Compound, Case, Method, Remark, Result
amorphous Ga-Zn oxide (Ga:Zn = 5:1), "O atom (neighbours Ga at 1.83 Å (which has 4 O), Ga at 1.87 Å (4 O), Zn at 2.04 Å (5 O); 2.43 Å from the defect) at interstitial H (charge -1; as H on metal; nearest metals Ga at 1.5 Å, Zn at 2.2 Å, Ga at 2.7 Å, Ga at 3.0 Å and Ga at 3.3 Å)", DFT (r2SCAN), "such values missed their lab check; a learned potential made the glass; usually not the lowest form at this charge; includes a lasting rearrangement of the glass; the sign means little, as η is near 1", ¹⁷O quadrupole coupling C_Q (eQV_zz/h) 5.74 MHz; ηQ 0.88
a-InGaZnO (In:Ga:Zn = 1:2:1), "O atom (bonded to 2 Ga and 1 Zn; 3.19 Å from the defect) at an O vacancy (charge +2; the missing O was bonded to 2 Ga and 1 Zn; nearest metals Ga at 1.9 Å, Zn at 2.3 Å, Ga at 2.6 Å, Zn at 3.2 Å and Zn at 3.2 Å)", LAK on r2SCAN geometries, such values missed their lab check; a learned potential made the glass, ¹⁷O quadrupole coupling C_Q (eQV_zz/h) 5.34 MHz
amorphous In-Ga-O with In:Ga = 2:1, "O atom (bonded to 3 In and 1 Ga; 3.93 Å from the defect) at an O vacancy (charge 0; the missing O was bonded to 3 In; nearest metals In at 1.7 Å, In at 2.0 Å, In at 2.2 Å, In at 3.2 Å and In at 3.3 Å)", HSE06 on r2SCAN geometries, such values missed their lab check; a learned potential made the glass, ¹⁷O quadrupole coupling C_Q (eQV_zz/h) -3.30 MHz
a-InGaZnO (In:Ga:Zn = 5:1:6), "O atom (of a hydroxyl; neighbours Zn at 1.94 Å (which has 4 O), In at 2.14 Å (5 O); H at 0.976 Å; 0.98 Å from the defect) at interstitial H (charge -1; as a hydroxyl; nearest metals Zn at 2.3 Å, In at 2.5 Å, Ga at 2.8 Å, In at 3.0 Å and Zn at 3.2 Å)", HSE06 on r2SCAN geometries, "such values missed their lab check; a learned potential made the glass; it may ionize in a larger cell; metals trap two of the electrons, and in HSE06 such forms are almost never as stable as charge +1; includes a lasting rearrangement of the glass", ¹⁷O quadrupole coupling C_Q (eQV_zz/h) 7.03 MHz; ηQ 0.62
amorphous Ga-Zn-O with Ga:Zn = 1:1, "O atom (bonded to 1 Ga and 3 Zn; 3.47 Å from the defect) at an O vacancy holding one H (charge +1; as H on metal; the missing O was bonded to 1 Ga and 3 Zn; nearest metals Zn at 2.0 Å, Zn at 2.0 Å, Ga at 2.1 Å, Zn at 2.1 Å and Ga at 3.2 Å)", LAK on r2SCAN geometries, such values missed their lab check; a learned potential made the glass, ¹⁷O quadrupole coupling C_Q (eQV_zz/h) -2.33 MHz
amorphous In-Zn oxide (In:Zn = 5:1), "O atom (bonded to 3 In; 3.25 Å from the defect) at an O vacancy with one H 3.7 Å away (charge -1; as H on metal; the missing O was bonded to 3 In; the metals nearest to the vacant site are In at 1.9 Å, In at 2.0 Å, In at 2.4 Å, In at 2.7 Å and Zn at 4.0 Å)", HSE06 on r2SCAN geometries, "such values missed their lab check; a learned potential made the glass; the structure isn't a minimum in HSE06; it may ionize in a larger cell; metals trap two of the electrons, and in HSE06 such forms are almost never as stable as charge +1", ¹⁷O quadrupole coupling C_Q (eQV_zz/h) 5.34 MHz
amorphous Ga-Zn-O with Ga:Zn = 1:2, "O atom (bonded to 1 Ga and 2 Zn at 1.82 to 1.98 Å), defect-free, quenched sample 6", DFT (r2SCAN), "such values missed their lab check; a learned potential made the glass; the sign means little, as η is near 1", ¹⁷O quadrupole coupling C_Q (eQV_zz/h) 4.99 MHz; ηQ 0.97
a-InGaZnO (In:Ga:Zn = 2:3:1), "O atom (bonded to 1 In and 2 Ga; 3.03 Å from the defect) at interstitial H (charge -1; as H on metal; nearest metals Zn at 1.6 Å, Zn at 1.8 Å, In at 2.6 Å, Ga at 3.1 Å and Ga at 3.4 Å)", LAK on r2SCAN geometries, such values missed their lab check; a learned potential made the glass; usually not the lowest form at this charge; includes a lasting rearrangement of the glass, ¹⁷O quadrupole coupling C_Q (eQV_zz/h) 4.06 MHz
amorphous In-Ga-O with In:Ga = 3:1, "O atom (bonded to 3 In and 1 Ga; 3.78 Å from the defect) at an O vacancy holding one H (charge -1; as H on metal; the missing O was bonded to 3 In and 1 Ga; nearest metals In at 1.9 Å, In at 2.0 Å, Ga at 2.1 Å, In at 2.7 Å and Ga at 3.7 Å)", DFT (r2SCAN), "such values missed their lab check; a learned potential made the glass; it may ionize in a larger cell; metals trap two of the electrons, and in HSE06 such forms are almost never as stable as charge +1", ¹⁷O quadrupole coupling C_Q (eQV_zz/h) -2.07 MHz; ηQ 0.08
amorphous Ga-Zn-O with Ga:Zn = 2:1, "O atom (bonded to 2 Ga and 1 Zn; 1.71 Å from the defect) at interstitial H (charge -1; as a hydroxyl; nearest metals Ga at 2.5 Å, Zn at 2.5 Å, Zn at 2.5 Å, Zn at 2.6 Å and Ga at 2.7 Å)", DFT (r2SCAN), such values missed their lab check; a learned potential made the glass; metals trap two of the electrons; includes a lasting rearrangement of the glass, ¹⁷O quadrupole coupling C_Q (eQV_zz/h) 4.58 MHz; ηQ 0.14
a-InGaZnO (In:Ga:Zn = 10:1:1), "O atom (bonded to 3 In and 1 Ga; to 2 In and 1 Ga without the defect; 2.65 Å from the defect) at interstitial H (charge -1; as a hydroxyl; nearest metals Ga at 2.4 Å, In at 2.6 Å, In at 2.7 Å, In at 2.7 Å and In at 3.2 Å)", DFT (r2SCAN), "such values missed their lab check; a learned potential made the glass; metals trap two of the electrons, and in HSE06 such forms are almost never as stable as charge +1; includes a lasting rearrangement of the glass", ¹⁷O quadrupole coupling C_Q (eQV_zz/h) 2.98 MHz; ηQ 0.40
amorphous In-Zn oxide (In:Zn = 1:5), "O atom (bonded to 4 Zn; 3.57 Å from the defect) at an O vacancy (charge +2; the missing O was bonded to 1 In and 2 Zn; nearest metals In at 2.1 Å, Zn at 2.3 Å, Zn at 2.4 Å, Zn at 3.1 Å and Zn at 3.1 Å)", HSE06 on r2SCAN geometries, such values missed their lab check; a learned potential made the glass, ¹⁷O quadrupole coupling C_Q (eQV_zz/h) -2.54 MHz
amorphous In-Ga-O with In:Ga = 1:2, "O atom (bonded to 1 In and 2 Ga; to 1 In and 1 Ga without the defect; 2.64 Å from the defect) at interstitial H (charge -1; as H on metal; nearest metals Ga at 1.5 Å, Ga at 2.5 Å, Ga at 3.0 Å, Ga at 3.1 Å and Ga at 3.3 Å)", DFT (r2SCAN), such values missed their lab check; a learned potential made the glass; usually not the lowest form at this charge, ¹⁷O quadrupole coupling C_Q (eQV_zz/h) 5.49 MHz; ηQ 0.23
amorphous In-Zn-O with In:Zn = 2:1, "O atom (bonded to 4 In; 3.04 Å from the defect) at an O vacancy holding one H (charge +1; as H on metal; the missing O was bonded to 4 In; nearest metals In at 2.1 Å, In at 2.2 Å, In at 2.4 Å, In at 2.8 Å and Zn at 3.7 Å)", DFT (r2SCAN), such values missed their lab check; a learned potential made the glass; the structure isn't a minimum in HSE06, ¹⁷O quadrupole coupling C_Q (eQV_zz/h) 2.50 MHz; ηQ 0.47
a-InGaZnO (In:Ga:Zn = 4:1:1), "O atom (bonded to 3 Ga; to 1 In and 3 Ga without the defect; 2.68 Å from the defect) at interstitial H (charge -1; as a hydroxyl; nearest metals In at 2.6 Å, In at 2.7 Å, In at 2.7 Å, In at 2.7 Å and In at 2.7 Å)", LAK on r2SCAN geometries, "such values missed their lab check; a learned potential made the glass; the structure isn't a minimum in HSE06; it may ionize in a larger cell; metals trap two of the electrons, and in HSE06 such forms are almost never as stable as charge +1", ¹⁷O quadrupole coupling C_Q (eQV_zz/h) 4.07 MHz
amorphous Ga-Zn-O with Ga:Zn = 1:5, "O atom (bonded to 1 Ga and 3 Zn at 1.82 to 2.38 Å), defect-free, quenched sample 7", HSE06 on r2SCAN geometries, such values missed their lab check; a learned potential made the glass, ¹⁷O quadrupole coupling C_Q (eQV_zz/h) 3.91 MHz